When Sr2ScPt4Al3 (space group P-4m2, tetragonal) is calculated with DFT-r2SCAN, the V_zz at the Sr nucleus is 2.36 ×10²¹ V/m², the EFG asymmetry parameter η at the Sr site is 0.37, the magnitude of C_Q(Sr) is 17.4 MHz, the highest nuclear quadrupole resonance frequency of strontium is 2.86 MHz, the V_zz at the Sc nucleus is 2.92 ×10²¹ V/m² and the EFG asymmetry parameter η at the Sc site is 0.00.
We ran DFT-r2SCAN on La2AuAl (space group P4/mmm, tetragonal) and found that its V_zz at the La nucleus is -3.47 ×10²¹ V/m², its EFG asymmetry parameter η at the La site is 0.00, its magnitude of C_Q(La) is 17.3 MHz, its highest nuclear quadrupole resonance frequency of lanthanum is 3.70 MHz, its V_zz at the Al nucleus is -1.77 ×10²¹ V/m² and its EFG asymmetry parameter η at the Al site is 0.00.
When LiHgRhF6 (space group P-31c, trigonal) is calculated with DFT-r2SCAN, the V_zz at the F nucleus is 14.3 ×10²¹ V/m² and the EFG asymmetry parameter η at the F site is 0.52.
When Zr2Ru5SnSi2 (space group P4/mbm, tetragonal) is calculated with DFT-r2SCAN, the V_zz at the Si nucleus is -1.18 ×10²¹ V/m² and the EFG asymmetry parameter η at the Si site is 0.85.